DFT results

Calculations on SiH2(NHtBu)2 adsorbed on bare W(110) (molecular adsorption, coverage 0.67 nm⁻²) with r2SCAN+rVV10 yield a net Bader charge on the adsorbate of -0.55 e and a work function change on adsorption of -1.36 eV.